Calculated properties

Crystal & Space group & Theory & Result \\
\hline
orthorhombic CaGe$_{2}$O$_{5}$ & Pbam, orthorhombic & r²SCAN & mean Bader charge (Ca) 1.62 e; mean Bader charge (Ge) 2.52 e; mean Bader charge (O) -1.33 e \\
tetragonal Sr$_{2}$Rh$_{3}$AgBi$_{4}$ & P$\bar{4}$m2, tetragonal & r²SCAN+rVV10 & interband ε2 (3 eV) 7.5; interband ε2 (5 eV) 7.4 \\
monoclinic Au$_{7}$Sn$_{2}$Ge$_{2}$ & C2/m, monoclinic & r²SCAN & interband ε2 (0.5 eV) 125; interband ε2 (0.75 eV) 88; interband ε2 (1 eV) 65; interband ε2 (1.25 eV) 50; interband ε2 (1.5 eV) 37; interband ε2 (2 eV) 23 \\
monoclinic NaMnHfS$_{4}$ & Cm, monoclinic & r²SCAN & states at the Fermi level per eV per atom of its element (Mn 3d) 0.38; states at the Fermi level per eV per atom of its element (Hf 5d) 0.046; states at the Fermi level per eV per atom of its element (S 3p) 0.20 \\
orthorhombic Ca$_{2}$Zn$_{3}$In$_{5}$ & Ibam, orthorhombic & r²SCAN & unscreened plasma energy of free electrons 4.95 eV; least unscreened plasma energy over polarisations 3.50 eV; lowest plasmon 11.53 eV; plasmonic quality −ε1/ε2 at 633 nm 0.14; sunlight absorbed by an opaque piece 37 %; daylight through a 10 nm film 16 % \\
trigonal Li$_{3}$AcP$_{2}$ & P$\bar{3}$m1, trigonal & r²SCAN shifted to the HSE06 gap & refractive index at long wavelengths 3.02; electronic permittivity 9.14; refractive index at 589 nm 3.49; birefringence at long wavelengths 0.021; birefringence at 589 nm 0.056; onset of direct absorption at 1 per μm 1.57 eV \\
monoclinic BaAg$_{2}$Sn$_{2}$ & C2/m, monoclinic & r²SCAN & plasma frequency 5.16 eV; rms Fermi velocity 8.83 ×10⁵ m/s; resistivity times mean free path 16.7 ×10⁻¹⁶ Ω m²; lowest plasma frequency 4.65 eV; highest plasma frequency 6.04 eV; resistivity times mean free path along best axis 13.4 ×10⁻¹⁶ Ω m² \\
C20H22N2O10 & P-1 & HSE & computed band gap 3.15 eV \\